| formula | space group | theory | result |
|---|---|---|---|
| BaSr3Zn3 | R-3m, no. 166 | r²SCAN | average Bader charge of Ba 0.92 e; average Bader charge of Sr 0.84 e; average Bader charge of Zn -1.15 e |
| Sc6Fe2Ag | Immm, no. 71 | r²SCAN | average Bader charge of Sc 1.14 e; average Bader charge of Fe -2.19 e; average Bader charge of Ag -2.43 e |
| C14H20AuNS | P-1, no. 2 | r2SCAN+rVV10 | average Bader charge of N -1.50 e; average Bader charge of H 0.02 e; average Bader charge of Au 0.24 e; average Bader charge of C 0.08 e; average Bader charge of S -0.23 e |
| YMgRu | P-62m | r²SCAN | average Bader charge of Y 1.50 e; average Bader charge of Mg 1.42 e; average Bader charge of Ru -2.92 e |
| CoNi6Pt5 | Immm | r²SCAN | average Bader charge of Co 0.45 e; average Bader charge of Ni 0.34 e; average Bader charge of Pt -0.50 e |
| BiSn5Se6 | C2/m, no. 12 | r2SCAN+rVV10 | average Bader charge of Bi 0.93 e; average Bader charge of Sn 0.88 e; average Bader charge of Se -0.88 e |
| Sr6Mg5In | Cmmm, no. 65 | r²SCAN | average Bader charge of Sr 1.17 e; average Bader charge of Mg -1.02 e; average Bader charge of In -1.91 e |
| Na2LiFeN2 | Ibam, no. 72 | r2SCAN+rVV10 | average Bader charge of Na 0.62 e; average Bader charge of Li 0.85 e; average Bader charge of Fe 1.12 e; average Bader charge of N -1.60 e |
| Co4GeN | C2/c, no. 15 | r²SCAN | average Bader charge of Co 0.32 e; average Bader charge of Ge -0.01 e; average Bader charge of N -1.27 e |
| weberite-type Na2ZnAlF7 | - | r²SCAN | average Bader charge of Na 0.92 e; average Bader charge of Zn 1.53 e; average Bader charge of Al 2.64 e; average Bader charge of F -0.86 e |
| La12In3Ga | P4/mmm, no. 123 | r²SCAN | average Bader charge of La 0.57 e; average Bader charge of In -1.72 e; average Bader charge of Ga -1.68 e |
| Ti3PdZn6 | P21/m, no. 11 | r²SCAN | average Bader charge of Ti 1.08 e; average Bader charge of Pd -0.69 e; average Bader charge of Zn -0.42 e |